Simulation summary

formula, space group, theory, remark, softest optical mode frequency at q = 0 (negative if unstable) [cm-1]
B5PAs2Sb2, Imm2, PBEsol, -, 96.90
Ca3Mg3In2, P-62m, PET-OMat-S (machine-learned potential), -, 66.70
Y3Cu2Al, P4/mmm, PBEsol, -, 76.86
GaSeF, Pnnm, SevenNet-l3i5+D3(BJ) (machine-learned potential), -, 34.54
Cd2HgSe2Te, Imm2, PBEsol, -, 22.66
PtAu4Ag4, I4/mmm, EAM (force field), -, 72.08
MnPdAl2, P4/mmm, PBEsol, -, 128.3
LaYAuZn, P4mm, PET-MAD-S 1.6 (machine-learned potential), -, 65.70
YTi2Rh2, I4/mmm, PET-OMAD-S (machine-learned potential), -, 108.4
MgZn4O5, Immm, PBEsol, -, 116.7
Y6AuAg5, P2/m, PBEsol, doubtful: it relaxed to a cell whose proportions differ from the given one's by over 8%, 35.51
HgPo, P3121, r²SCAN, -, 19.57
Fe3Ni4Ga, I4/mmm, SevenNet-l3i5 (machine-learned potential), -, 118.3
Y3RuAu2, P4/mmm, PET-OMat-S (machine-learned potential), -, 47.51
Pd3Au3Ga2, P-62m, PET-MAD-S 1.6 (machine-learned potential), -, 51.49
YTaIr2Sb2, Pmn21, PBEsol, -, 73.10
MgRuIrGe, F-43m, PBEsol, -, 154.0
ordered Cd0.5Zn0.5S0.75Te0.25, R3m, Stillinger-Weber (force field), -, 48.90
LaY4Al5, P4/mmm, PET-OMat-S (machine-learned potential), -, 62.52
SrCuZn3, Cmcm, PET-OMat-S (machine-learned potential), -, 53.86
Ca2Ni2Zn, Immm, PBEsol, -, 122.7
AlAsO4, Cmmm, PBEsol, -, 165.7
Ag5Cu, Cm, PBEsol, -, 49.04
Fe5Co6Ga, Immm, PBEsol, -, 115.7
Ti4SiC2As, P-6m2, PBEsol, -, 127.5
W3Al8, C2/m, PET-MAD-S 1.6 (machine-learned potential), -, 102.8
ordered W0.6Mo0.4Ge0.4Si1.6, C2/m, PET-OMAD-S (machine-learned potential), -, 98.14
Hf6Sn2Ge, P-62m, PET-OMAD-S (machine-learned potential), -, 76.04
Ba2YS3, P-3m1, PET-OMAD-S (machine-learned potential), -, 78.55
Ir4Ni5, I4/mmm, PBEsol, -, 128.0
Cs2PtF4Cl2, I4/mmm, SevenNet-0 (machine-learned potential), -, 18.05
Ti2Co3Al, Cmmm, PBEsol, -, 140.8